Computed values

The reaction Ru(tmm)(CO)3 → Ru(tmm)(CO)2* + CO* (Ru(tmm)(CO)3 = tricarbonyl(trimethylenemethane)ruthenium) at a full inhibitor layer of diethyl sulfide (bound by Et2S → C4H9S* + ½ H2; 2.7 per nm²) on bare Cu(111) (1.48 nm² cell) was studied in rev-vdW-DF2//r2SCAN+rVV10 (remark: not checked against measurements; the inhibitors move aside, over an unknown barrier; the top may be a constrained point on the way into the layer), where its apparent barrier (transition state vs. separated reactants) equals 1.16 eV, its energy barrier with respect to the adsorbed state equals 1.48 eV and its ETS(inhibited) − ETS(uninhibited), each at its best site equals 1.22 eV.

Within r2SCAN+rVV10//rev-vdW-DF2, the decomposition of surface-bound CH₃C to surface-bound CH₂C and hydrogen adatom on Mo(321) (remark: not checked against measurements) is found to have a ΔrE for separately adsorbed species of -0.69 eV.

the aqueous conversion of [Zr(C3H4O3)(OH)2(H2O)3] (distorted pentagonal bipyramidal, singlet, ligand bound by 1 alcohol O and 1 carboxyl O) to [Zr(C3H4O3)(OH)2(H2O)2] (octahedral, singlet, ligand bound by 1 alcohol O and 1 carboxyl O) (balanced by liquid water; ligand, in any protonation state: L-lactate) was studied in ωB97M-V/SMD//B3LYP-D4 with no outer waters (remark: not checked against measurements), where its ΔG° at 25 °C equals -9.7 kJ mol⁻¹.

the gas-phase reaction HfCp2Cl2 + Si(O)(OSiH3)2 → Hf(OSiCl(OSiH3)2)Cp2Cl (second reactant: a molecular model of a silanone, which is an Si=O; surface modeled: silica) was studied in ωB97X-D3(BJ), where its first reactant's reacting Hf–Cl bond length equals 2.41 Å, its MBO(Hf–Cl) for the reacting bond in the first reactant equals 1.03 and its Hirshfeld charge of Hf in the first reactant equals 0.51 e.

Within PBEsol on r2SCAN+rVV10 geometries, a short-circuited TiB₂(0001)/Hf₀.₅Zr₀.₅O₂(001)/TiB₂(0001) capacitor with a polar Pca2_1 film and B-terminated electrodes (film thickness 8 cation planes, chemically ordered alloy, AlB₂-structured TiB₂ strained in-plane to match the film, atomically sharp interfaces, single-domain state, P measured from cubic fluorite) (remark: not checked against measurements) is found to have an out-of-plane electric field in the film (negative when opposite to the polarization) of 3.3 MV/cm.

Within ωB97M-V/C-PCM//B3LYP-D4, hydrolysis of the Si–Ge bond in the SiGe cluster model SiH₂(GeH₃)-GeH₃ by H2O in aqueous solution (pure water, 3 explicit water molecules added, via the associative pathway) (remark: this method missed its lab check; ωB97M-V's barriers for Ge and SiGe are far above those from measured etch rates) is found to have a Δ‡G at 25 °C (greatest increase from the reactants or any preceding local minimum) of 130.0 kJ mol⁻¹ and a log10 of the Eyring rate constant per bond (s⁻¹) in pure water at 25 °C of -10.0.

The band of the symmetric Mo-F stretch of F bonded to Mo (mixed with the bend of OH bonded to two Al; one mode per cell) at the reacting site after the step O-MoF5* + H2O → O-MoF4(OH)* + HF (earlier: MoF6 binds at O-H and loses F as HF) on surface-hydroxylated α-Al₂O₃(0001) with bridge-bonded OH at an areal density of 15.3 nm⁻² (cell area 1.4 nm²) was studied in rev-vdW-DF2 (remark: the product may have lower forms), where its bond length averaged over the stretching bonds equals 1.907 Å.

the reaction Ir(EtCp)* + H* → Ir* + EtCpH* on Ir(111) (EtCpH: 1-ethylcyclopentadiene) was studied in rev-vdW-DF2 (remark: this method puts whole depositions too far uphill), where its ΔrE for separately adsorbed species equals 1.07 eV.

Within DD-RSH-CAM, Re on Si's site in 4H-SiC (P63mc) (on the 2b site with 4 C neighbours at a mean 1.89 Å) is found to have a lowest value of q among the stable charge states of -1 e.

Within r2SCAN+rVV10, NaCl-type AlN with 25% Zn and 12.5% Ta substitution on the cation sublattice (zero stress, one Al₃₀Zn₁₂Ta₆N₄₈ special quasirandom structure (SQS)) (remark: this method missed its lab check) is found to have an energy relative to the wurtzite phase of 305.1 meV per formula unit.

the decomposition of surface-bound NH₂N to surface-bound NH₂ and nitrogen adatom on Ru(101̄1) was studied in rev-vdW-DF2 (remark: this method missed its lab check), where its activation energy from the adsorbed reactant equals 0.54 eV.

Within transition-state theory on r2SCAN-D4//PBE0-D3(BJ), the gas-phase reaction AlHMe2 + H2O → AlMe2(OH) + H2 (remark: not checked against measurements; the reactants first form a complex; the barrier from the reactants' complex may be much higher; at the collision or kT/h limit) is found to have a log10(k_obs/s⁻¹) under pseudo-first-order conditions, 100 Pa co-reactant, 200 °C of 7.0.

Within PBE0-D3(BJ)//ωB97X-D3(BJ), the gas-phase dissociation InCl2(OPh) → InCl2 + OPh (remark: not checked against measurements) is found to have a BDE at 0 K of 2.06 eV.

one yttrium atom on a free-standing graphene sheet with a 21.8° tilt boundary of 5- and 7-membered carbon rings was studied in r2SCAN+rVV10 (remark: not checked against measurements), where its cross-layer diffusion barrier starting at the landing site equals 6.72 eV.

N on O's site next to interstitial H in HfSiO4 (I41/amd) (charge -1, spin 1/2, about C1 symmetry, nucleus: H with 1 N at 1.03 Å and 1 Hf at 2.39 Å, part of the defect, 2.98 Å from the atom with the most spin) was studied in DFT-HSE06 (remark: this charge is never the stable one), where its A_iso(¹H) equals 1.91 MHz, its electron–nuclear dipolar coupling A_dip of ¹H (A∥ = A_iso + 2A_dip) equals 3.33 MHz and its net unpaired spin inside the atomic Voronoi polyhedron equals 0.013 electrons.

The etch step *TiCl2 + *Cl → TiCl3(g) (the Ti is an adatom, and takes Cl from the terrace) on Ti(0001) with 0.8 Cl per nm² on its terrace (1.19 nm² cell) was studied in r2SCAN+rVV10 (remark: not checked against measurements; other bonds change too; r2SCAN+rVV10's magnetism here may be an artefact; the open-shell product is less sure), where its energy of reaction with the products at infinite separation equals 5.04 eV, its desorption energy of the volatile product equals 4.93 eV and its E_des (from the most stable adsorbed form found) equals 4.68 eV.

Within HSE06 on r2SCAN geometries, a Zn atom (bonded to 4 O; 2.65 Å from the defect) at interstitial H (charge -1; as a hydroxyl; nearest metals Ga at 2.5 Å, Zn at 2.7 Å, In at 2.8 Å, Ga at 3.4 Å and Zn at 3.6 Å) in amorphous phase of In-Ga-Zn-O with 1:1:4 cation stoichiometry (remark: such values missed their lab check; a learned potential made the glass; metals trap two of the electrons, and in HSE06 such forms are almost never as stable as charge +1; includes a lasting rearrangement of the glass) is found to have a ⁶⁷Zn NMR quadrupolar coupling parameter C_Q of 32.2 MHz.

Within DFT-r2SCAN, a freestanding nanowire (growth direction [010], diameter 0.57 nm) of TiSi₂ (Fddd) (a shortest and c longest, Ti₅Si₁₀ per period, 15 atoms in total, 300 K, current parallel to the wire) (remark: not checked against measurements; partly reconstructed from the ideal cut; gapped, so only thermal carriers conduct and the value is very unsure) is found to have a ballistic conductance of 0.0117 G₀, an area-specific ballistic conductance G_bal/A of 0.0036 ×10¹⁵ S/m², an area-normalized ballistic conductance relative to bulk of 0.0060 and a CRTA conductivity divided by the bulk value at identical τ of 0.0014.

Within r2SCAN+rVV10, one Li atom on free-standing monolayer 1H-MoSe2 with one Mo vacancy (where it lands, in a periodic sheet of 80 atoms) is found to have an energy of the highest occupied state referenced to the atom-side vacuum level of -5.34 eV and a lowest unoccupied level relative to vacuum on the atom side of -5.05 eV.

gaseous AsHMe (name: hydrido(methyl)arsenic) was studied in ωB97M-V//ωB97X-D3(BJ) (remark: not checked against measurements), where its vertical ionization energy equals 8.51 eV, its EA (vertical) equals 0.82 eV, its electron affinity (adiabatic) equals 0.88 eV and its E(neutral) − E(anion) at the anion's equilibrium geometry equals 0.89 eV.

Within optB88-vdW//r2SCAN+rVV10, the reaction O-H* + MoCl5 → O-MoCl4* + HCl at a full inhibitor layer of bis(dimethylamino)dimethylsilane (bound by SiMe2(NMe2)2 + H* → SiC4H12N* + C2H7N; 1.7 per nm²) on amorphous HfO₂ surface bearing 6.7 OH groups per nm² (1.19 nm² supercell) (remark: not checked against measurements; from a constrained structure, not a true saddle; one patch of a glass that a learned potential made) is found to have an apparent barrier (transition state vs. separated reactants) of -0.53 eV, an energy barrier with respect to the adsorbed state of 0.37 eV and an ETS(inhibited) − ETS(uninhibited), each at its best site of 1.35 eV.

Within rev-vdW-DF2//r2SCAN+rVV10, the reaction O(surface) + 1/2 S2(g) → S(surface) + 1/2 O2(g) on initially bare wurtzite ZnO(10-10), after replacing 0.7 O per nm² by S (1.34 nm² cell) (remark: not checked against measurements) is found to have an average reaction energy from zero to this coverage of 0.51 eV.

Within ωB97M-V//ωB97X-D3(BJ), the gas-phase dissociative electron attachment e⁻ + OSiMe3 → SiMe3 + O⁻ (parent molecule: trimethylsiloxyl radical) (remark: not checked against measurements) is found to have a thermodynamic threshold (T = 0 K) of 3.59 eV.

Within scalar-relativistic PBE0, a free pair of neutral potassium and manganese atoms (collision: head-on, energy: CM frame, electronic state: lowest found) (remark: not checked against measurements) is found to have a minimum interatomic separation R_min in a collision at 1 eV of 2.449 Å, a minimum interatomic separation R_min in a collision at 3 eV of 1.946 Å, a minimum interatomic separation R_min in a collision at 10 eV of 1.519 Å, a minimum interatomic separation R_min in a collision at 30 eV of 1.218 Å, a minimum interatomic separation R_min in a collision at 100 eV of 0.920 Å and a minimum interatomic separation R_min in a collision at 300 eV of 0.697 Å.

Within scalar-relativistic CCSD(T), a free pair of neutral beryllium and silver atoms (classical trajectories on the repulsive branch of the lowest potential curve found, at the stated c.m. energy) (remark: not checked against measurements) is found to have an elastic momentum-transfer cross section Qm at 100 eV of 2.27 Å², an elastic momentum-transfer cross section Qm at 300 eV of 1.26 Å², an elastic momentum-transfer cross section Qm at 1000 eV of 0.554 Å² and an elastic momentum-transfer cross section Qm at 3000 eV of 0.233 Å².

Within DFT-r2SCAN, wurtzite-structure AlN containing 16.7 at.% calcium and 16.7 at.% hafnium relative to total cations ((0001) film, +2% epitaxial strain, one Al₃₂Ca₈Hf₈N₄₈ SQS supercell) (remark: the same calculation in r2SCAN+rVV10 missed its lab check) is found to have a high-frequency dielectric constant perpendicular to the c axis of 4.95 and an ε∞ parallel to c of 5.13.

the gas-phase reaction TiEt4 + HF → TiEt3F + C2H6 was studied in transition-state theory on r2SCAN-D4//ωB97M-V (remark: not checked against measurements; the reactants first form a complex; the barrier from the reactants' complex may be much higher), where its log10(k_obs/s⁻¹) under pseudo-first-order conditions, 100 Pa co-reactant, 200 °C equals 3.8, its log10(k_obs/s⁻¹) under pseudo-first-order conditions, 100 Pa co-reactant, 300 °C equals 3.5 and its log10(k_obs/s⁻¹) under pseudo-first-order conditions, 100 Pa co-reactant, 400 °C equals 3.3.

A Ga atom (bonded to 5 O; 3.64 Å from the defect) at an O vacancy (charge +2; the missing O was bonded to 1 In and 2 Ga; nearest metals Ga at 2.3 Å, Ga at 2.3 Å, Ga at 2.6 Å, Ga at 2.8 Å and In at 3.1 Å) in amorphous In-Ga oxide (In:Ga = 1:1) was studied in DFT-r2SCAN (remark: such values missed their lab check; a learned potential made the glass), where its NQCC C_Q for Ga-71 equals -27.9 MHz and its electric-field-gradient (EFG) asymmetry η equals 0.19.

a 2-QL In₂S₃ film (α-In₂Se₃ prototype) with AcBbA–BcCaB stacking and a tetrahedral–tetrahedral interface (site letters run upward through the stack, cations lowercase and anions uppercase) was studied in rev-vdW-DF2 (remark: not checked against measurements; a layer's own planes slip at some shifts, so it may keep its form only by symmetry; sensitive to the choice of valence shells), where its interlayer separation measured between the facing planes of atoms equals 2.973 Å.

Within DD-r2SCAN, a Re interstitial defect in diamond cubic Si (Fd3̄m) (spin magnetic moments of 0 and 1 μB in charge states +1 and 0, respectively) (remark: such values missed their lab check) is found to have a 0 K emission peak width (FWHM) for capture of a CBM electron by the +1 charge state of 0.06 eV and an emission FWHM at 0 K for hole capture in charge state 0 of 0.06 eV.

Within PBEsol on rescaled r2SCAN geometries, a free-standing 0.46 nm diameter [110] nanowire of PtAl (P213) (8 atoms per repeat, as Al4Pt4, 300 K, current along the wire) (remark: not checked against measurements; partly reconstructed from the ideal cut; gapped, so only thermal carriers conduct and the value is very unsure) is found to have a ballistic conductance of 0.0227 G₀, an area-specific ballistic conductance G_bal/A of 0.0105 ×10¹⁵ S/m², an area-normalized ballistic conductance relative to bulk of 0.0518 and a CRTA conductivity divided by the bulk value at identical τ of 0.0283.

Within r2SCAN+rVV10 on rescaled rev-vdW-DF2 geometries, Al in place of one Si atom 0.6 Å below the Si-terminated hexagonal MoSi2(10-11) surface (remark: the same calculation in rev-vdW-DF2 missed its lab check on pure metals) is found to have an energy to replace one silicon atom with aluminum using the elemental solids as reservoirs of -0.06 eV and an impurity segregation energy, E(this site) − E(same site type 4.5 Å deep) of -0.11 eV.